Compound & Symmetry & Case & Functional & Remark & Result \\
\hline
Ru & Fm$\bar{3}$m & in compression along [100], other stresses relaxed & r2SCAN & run without spin, though a magnetic state lies lower at the highest stress; past the first instability in r2SCAN & strain energy at 10% compressive strain 173.4 meV per atom; strain energy at 12% compressive strain 253.5 meV per atom; strain energy at 14% compressive strain 343.2 meV per atom; strain energy at 14.5% compressive strain 368.4 meV per atom; strain energy at 15% compressive strain 390.1 meV per atom; strain energy at 15.5% compressive strain 413.5 meV per atom \\
GeTe & R3m & polar rhombohedral structure, in shear on (11-20) along [-1101], other stresses relaxed & r2SCAN & the structure may change to another form before the highest stress & energy increase ΔE relative to the unsheared crystal at 12.2% shear strain 36.0 meV per atom; energy increase ΔE relative to the unsheared crystal at 14% shear strain 43.4 meV per atom \\
indium arsenide InAs & F$\bar{4}$3m & in uniaxial strain normal to (100), lateral lattice held & r2SCAN & - & energy relative to the unstrained structure at 18% tensile strain 202.3 meV per atom; energy relative to the unstrained structure at 21% tensile strain 266.9 meV per atom; energy relative to the unstrained structure at 24% tensile strain 337.4 meV per atom; energy relative to the unstrained structure at 27% tensile strain 412.5 meV per atom; energy relative to the unstrained structure at 30% tensile strain 491.1 meV per atom; energy relative to the unstrained structure at 33% tensile strain 572.1 meV per atom \\
niobium nitride NbN & Fm$\bar{3}$m & in compression along [111], other stresses relaxed & r2SCAN & in r2SCAN the structure is unstable, or nearly so, even before it's strained & strain energy at 20% compressive strain 351.7 meV per atom \\
aluminum arsenide AlAs & F$\bar{4}$3m & in shear on (001) along [100], other stresses relaxed & r2SCAN & - & energy increase ΔE relative to the unsheared crystal at 1.4% shear strain 0.8 meV per atom; energy increase ΔE relative to the unsheared crystal at 3.5% shear strain 5.1 meV per atom; energy increase ΔE relative to the unsheared crystal at 7% shear strain 20.4 meV per atom; energy increase ΔE relative to the unsheared crystal at 10.5% shear strain 45.7 meV per atom; energy increase ΔE relative to the unsheared crystal at 14% shear strain 81.0 meV per atom; energy increase ΔE relative to the unsheared crystal at 17.5% shear strain 126.1 meV per atom \\
titanium nitride TiN & Fm$\bar{3}$m & ordered alloy with Al substituting for 1 of 8 Ti atoms, neutral Ti7AlN8 cell of symmetry Fm-3m, in tension along [100], other stresses relaxed & r2SCAN & - & energy relative to the unstrained structure at 1% tensile strain 1.6 meV per atom; energy relative to the unstrained structure at 2.5% tensile strain 9.0 meV per atom; energy relative to the unstrained structure at 5% tensile strain 32.5 meV per atom; energy relative to the unstrained structure at 7.5% tensile strain 66.1 meV per atom; energy relative to the unstrained structure at 10% tensile strain 106.7 meV per atom; energy relative to the unstrained structure at 12.5% tensile strain 151.6 meV per atom \\
gallium nitride GaN & P6$_{3}$mc & ordered alloy with Mg substituting for 1 of 8 Ga atoms, wurtzite structure, neutral Ga7MgN8 cell of symmetry P3m1, in tension along [0001], other stresses relaxed & r2SCAN & run without spin, though a magnetic state lies lower at the highest stress & energy relative to the unstrained structure at 1% tensile strain 1.0 meV per atom; energy relative to the unstrained structure at 2.5% tensile strain 6.3 meV per atom; energy relative to the unstrained structure at 5% tensile strain 25.6 meV per atom; energy relative to the unstrained structure at 7.5% tensile strain 57.6 meV per atom; energy relative to the unstrained structure at 10% tensile strain 101.0 meV per atom; energy relative to the unstrained structure at 12.5% tensile strain 153.2 meV per atom \\
cadmium selenide CdSe & P6$_{3}$mc & wurtzite structure, in tension along [0001], other stresses relaxed & r2SCAN & - & energy relative to the unstrained structure at 15% tensile strain 116.9 meV per atom; energy relative to the unstrained structure at 16.5% tensile strain 138.0 meV per atom; energy relative to the unstrained structure at 17.5% tensile strain 152.9 meV per atom; energy relative to the unstrained structure at 18.1% tensile strain 161.7 meV per atom; energy relative to the unstrained structure at 18.8% tensile strain 170.4 meV per atom; energy relative to the unstrained structure at 20% tensile strain 186.6 meV per atom \\
AuSn & P63/mmc & NiAs-type structure, in shear on (10-10) along [-12-10], other stresses relaxed & r2SCAN & - & energy increase ΔE relative to the unsheared crystal at 21% shear strain 45.2 meV per atom; energy increase ΔE relative to the unsheared crystal at 24.5% shear strain 59.4 meV per atom; energy increase ΔE relative to the unsheared crystal at 28% shear strain 74.2 meV per atom \\
Mo3Si & Pm-3n & Cr3Si-type structure, in tension along [100], other stresses relaxed & r2SCAN & past the first instability in r2SCAN & energy relative to the unstrained structure at 35% tensile strain 936.0 meV per atom; energy relative to the unstrained structure at 37.5% tensile strain 1016.0 meV per atom \\
BAs & F$\bar{4}$3m & in biaxial tension in (110), equal strains in the plane, free along its normal & r2SCAN & - & strain energy at 0.8% biaxial strain 2.0 meV per atom; strain energy at 2% biaxial strain 12.1 meV per atom; strain energy at 4% biaxial strain 46.1 meV per atom; strain energy at 6% biaxial strain 99.1 meV per atom; strain energy at 8% biaxial strain 168.2 meV per atom; strain energy at 10% biaxial strain 250.4 meV per atom \\
BeO & P63mc & wurtzite structure, in tension along [0001], other stresses relaxed & r2SCAN & - & energy relative to the unstrained structure at 1% tensile strain 1.0 meV per atom; energy relative to the unstrained structure at 2.5% tensile strain 6.0 meV per atom; energy relative to the unstrained structure at 5% tensile strain 23.0 meV per atom; energy relative to the unstrained structure at 7.5% tensile strain 49.1 meV per atom; energy relative to the unstrained structure at 8.8% tensile strain 64.5 meV per atom; energy relative to the unstrained structure at 10% tensile strain 80.8 meV per atom \\
indium phosphide InP & F$\bar{4}$3m & ordered alloy with Ga substituting for 1 of 8 In atoms, neutral In7GaP8 cell of symmetry F-43m, in tension along [111], other stresses relaxed & r2SCAN & - & energy relative to the unstrained structure at 13.8% tensile strain 146.5 meV per atom; energy relative to the unstrained structure at 15% tensile strain 168.9 meV per atom; energy relative to the unstrained structure at 17.5% tensile strain 212.1 meV per atom \\
Ag & Fm$\bar{3}$m & in tension along [100], other stresses relaxed & r2SCAN & past the first instability in r2SCAN & energy relative to the unstrained structure at 27.5% tensile strain 197.9 meV per atom; energy relative to the unstrained structure at 30% tensile strain 229.9 meV per atom; energy relative to the unstrained structure at 32.5% tensile strain 262.4 meV per atom; energy relative to the unstrained structure at 35% tensile strain 295.2 meV per atom; energy relative to the unstrained structure at 37.5% tensile strain 328.0 meV per atom; energy relative to the unstrained structure at 40% tensile strain 360.4 meV per atom \\
SiO$_{2}$ & P4$_{1}$2$_{1}$2 & α-cristobalite structure, in tension along [001], other stresses relaxed & r2SCAN & - & energy relative to the unstrained structure at 1% tensile strain 0.2 meV per atom; energy relative to the unstrained structure at 2.5% tensile strain 1.2 meV per atom \\